With HSE06 ΔSCF on r2SCAN+rVV10 geometries, we obtain for a Ge atom (in Cl2Ge; bonded to 2 Cl, and to Ge of the surface) of reacted GeCl4 (split into Cl2Ge (on Ge) and 2 × Cl (on Ge)) on pristine p(2×2)-reconstructed Ge(100) with buckled dimers (coverage 0.78 per nm²) (remark: not checked against measurements; a 3p hole stands in for the 3d one; other products may be lower; less sure, as electrons probably drifted into a level that the hole pulls down) a Ge 3d5/2 CLS relative to Ge coordinated to 4 Cl in an isolated GeCl₄ molecule of -4.11 eV.